First-principles data

Zn2Se7 (No. 5) was studied in r²SCAN+rVV10, where its energy relative to the most stable decomposition products equals 74 meV atom⁻¹. NbH2 (P63mc) was studied in DFT-r2SCAN, where its mass density equals 6.72 g/cm³, its energy relative to the most stable decomposition products equals 31 meV atom⁻¹, its E_coh equals 3.93 eV per atom and its density of states at the Fermi level equals 0.24 per eV per atom. Experiment gives NbH2 (Fm-3m) a cohesive energy of 4.13 eV per atom. Within DFT-r2SCAN, Na2IrO3 (No. 12) is found to have a mass density of 7.03 g/cm³, an energy relative to the most stable decomposition products of 8 meV atom⁻¹, an E_coh of 4.34 eV per atom and a density of states at the Fermi level of 0.11 per eV per atom. Within r²SCAN+rVV10, ReAl (No. 129) is found to have a plasma frequency maximized over polarization directions of 2.24 eV and a plasma frequency spread Δωp (max − min) of 0.28 eV. Within a calculation of effective masses (r²SCAN on HSE06's structure, without spin-orbit coupling), chalcopyrite AgInS2 (I-42d) is found to have a mh* along the lightest direction of 0.574 m₀, a maximum eigenvalue of the hole effective-mass tensor of 1.148 m₀, a vertical energy spacing from the valence band edge to the next band below of 0.18 eV and a mean effective mass m* of the heavier charge carrier of 0.86 m₀. Sc2CO (P63/mmc) was studied in DFT-r2SCAN, where its theoretical direct band gap equals 0.77 eV. Sr2SnSe3 (No. 62) was studied in DFT-HSE06, where its theoretical E_gap equals 0.98 eV. Within DFT-r2SCAN, CaGa2 (P63/mmc) is found to have a phonon-limited resistivity along the most conductive direction at 300 K of 25.83 uOhm cm, an electrical resistivity anisotropy ratio (max/min) of 2.12, a phonon-limited resistivity at 77 K from the Ziman formula (r2SCAN) of 4.86 uOhm cm, a phonon-limited (1/ρ)(dρ/dT) at T = 300 K from r2SCAN of 0.36 % per K, a Drude mean free time of electrons at 300 K from the r2SCAN functional of 42.4 fs and a Drude plasma frequency calculated with r2SCAN of 1.92 eV. Within r²SCAN+rVV10, RbHfS2 (No. 194) is found to have an atomic volume of 22.8 Å³/atom. MgAl2B4 (No. 71) was studied in DFT-PBEsol, where its ΔEf equals -0.10 eV per atom. Mg7H10F4 (No. 12) was studied in DFT-HSE06, where its static dielectric constant κ equals 4.3. KScW2O8 (No. 164) was studied in DFT-r2SCAN (remark: without LO-TO splitting), where its highest optical phonon frequency at Γ equals 1018 cm-1.